Calculated properties

We ran r²SCAN+rVV10 on the etch step (*N)3Si(OH) + H2O(g) → (*N)2Si(OH)2 + *NH (H2O breaking the Si-N back bond) on amorphous Si3N4 functionalized with NH2 (4.3/nm²) and NH (4.3/nm²) (reacting Si: initial d(Si-O) = 1.65 Å, d(Si-N) = 1.73, 1.78, 1.79 Å, 1.79 Å bond broken, 1.16 nm² supercell) (remark: one patch of a glass that a learned potential made; one site of one small amorphous model; the surface is metastable, as it has a lower form) and found that its Si-O distance at the transition state (a bond that the reaction forms) is 1.91 Å, its N-H distance at the transition state (a bond that the reaction forms) is 1.33 Å, its scissile O–H bond length in the transition structure is 1.17 angstrom, its scissile Si–N bond length in the transition structure is 2.10 angstrom and its lower bound on the imaginary frequency of the transition state is 952 cm^-1.